Calculations on V_O + 2 H near the a-Al2O3/a-SiO2 interface (1.2 Å into the a-Al2O3 from interface 1) with HSE (remark: one site in one model; the defect moves or rebonds away from this site; a nearby site is lower; a lower state of another sort isn't counted; not checked against measurements) yield a total binding energy with respect to 2 isolated H atoms (positive = stable), Fermi level at the a-Al2O3 conduction band edge of 4.86 eV.
With r²SCAN, we obtain for a near-interface Si vacancy bearing 2 H atoms in the Si4O5N2/Si(001) stack (3.4 Å from interface 1 on the Si side) (remark: one site in one model; a nearby site is lower; a lower state of another sort isn't counted; a broken-symmetry spin state; not checked against measurements) a −ΔE for the capture of 2 free H atoms, with q = 0 before and after capture of 6.51 eV, an energy gained on binding 2 isolated hydrogen atoms, Fermi level at the VBM of Si of 6.51 eV and an E_bind (positive = bound) referenced to 2 H atoms in vacuum, E_F = (E_VBM + E_CBM)/2 of Si of 6.51 eV.